DFT results

Y2ScAlO6 (space group P4/mmm, tetragonal), lattice parameters set to La2ScAlO6 values
functional: GGA-PBE
mh* (harmonic average over directions): 1.079 mₑ

ZrW3Si8 (space group Cm, monoclinic)
functional: r²SCAN
DOS near EF (about ±0.4 eV): 0.373 states/eV per atom